Crystal, Case, Method, Remark, Most positive stable charge [e]
3C-silicon carbide, Hf-on-C substitution, DD-RSH-CAM, a charge may not be stable, 4